Simulation summary

With r²SCAN, we obtain for Si dangling-bond defect of the Si_2O≡Si type near the interface of HfO$_{2}$ on Si(001) (0.4 Å into the Si from interface 1, the upper (001) face of Si against HfO2, total charge 0, reaction: Si• + NH3 → Si-NH2 + H) (remark: one path at one site in one model; the bonds that change differ from those named; the released atom ends up bonded, not free; the products have a lower arrangement; only H's modes are counted; not checked against measurements) a ΔE$_{ZPE}$‡ (forward, H) of -0.262 eV, a zero-point energy of the transition state minus that of the reactant state, with deuterium of -0.185 eV, a ZPE(transition state) − ZPE(final state) for hydrogen of -0.074 eV, a change in reverse barrier height due to zero-point energy, D case of -0.052 eV, a ZPE correction to the reaction energy (H) of -0.188 eV and a reaction-energy shift from zero-point motion for ²H of -0.133 eV.

With r2SCAN+rVV10, we obtain for V_O near the a-HfO$_{2}$/1L-WSe$_{2}$ interface (2.5 Å into the amorphous HfO2 from interface 1, total charge 0, reaction: the O vacancy + H2 → 2 H on its cations) (remark: one path at one site in one model; the H2 is bound to the site; the reactants have a lower arrangement; only H's modes are counted; not checked against measurements) a ΔE$_{ZPE}$‡ (forward, H) of -0.054 eV, a zero-point energy of the transition state minus that of the reactant state, with deuterium of -0.039 eV, a ZPE(transition state) − ZPE(final state) for hydrogen of -0.027 eV, a change in reverse barrier height due to zero-point energy, D case of -0.019 eV, a ZPE correction to the reaction energy (H) of -0.027 eV and a reaction-energy shift from zero-point motion for ²H of -0.019 eV.